Crystal, Space group, Case, Functional, Remark, Result
GaS, -, "As substituting for S in a sheet, under +1.2% of biaxial strain in its plane, 5.56% As", AM05, -, EA 5.5 eV
LiNaSe, F-43m, "(110) slab, film thickness 4.6 Å", SCAN, doubtful: it includes the strain energy of another functional's geometry, surface formation energy 0.3 J m⁻²
zinc-blende BSb, -, -, PBE+D4, -, highest zone-center phonon frequency of the computed cell 636.9 cm^-1
w-BN, P63mc, "(10-10) surface, 11.1 Å film", PBEsol, -, IP 6.5 eV